- unsupported 6-cation-layer (010) slab cleaved from ferroelectric o-HfO2 (Pca21), polar axis c, 2×1 cell, bare, doped with 1 Al for Hf and 1 interstitial H per 53 Å² cell, dopants in the middle layers: r2SCAN+rVV10 (remark: not checked against measurements) average change in bond vectors upon doping, cation layer 1 counted from the side whose vacuum level is higher before doping 0.26 Å, average change in bond vectors upon doping, cation layer 2 counted from the side whose vacuum level is higher before doping 0.47 Å, average change in bond vectors upon doping, cation layer 3 counted from the side whose vacuum level is higher before doping 0.38 Å, average change in bond vectors upon doping, cation layer 4 counted from the side whose vacuum level is higher before doping 0.25 Å, average change in bond vectors upon doping, cation layer 5 counted from the side whose vacuum level is higher before doping 0.09 Å, average change in bond vectors upon doping, cation layer 6 counted from the side whose vacuum level is higher before doping 0.04 Å
- the gas-phase oxidative addition CoH(PF3)3 + NH3 → CoH2(NH2)(PF3)3: transition-state theory with Eckart tunneling on PW6B95-D3(BJ)//ωB97X-D3(BJ) (remark: the same calculation in ωB97M-V missed its lab check on rates; a lower saddle may exist; needs a change of spin, so may be far slower; may be far slower at low pressure; the pair may be trapped as a complex; a path in another spin may be far faster) log10 of the rate constant in cm³ molecule⁻¹ s⁻¹ (100 °C, quintet path, high-pressure limit) -57.3, log10 of the rate constant in cm³ molecule⁻¹ s⁻¹ (200 °C, quintet path, high-pressure limit) -47.7, log10 of the rate constant in cm³ molecule⁻¹ s⁻¹ (300 °C, quintet path, high-pressure limit) -41.4, log10 of the rate constant in cm³ molecule⁻¹ s⁻¹ (400 °C, quintet path, high-pressure limit) -37.0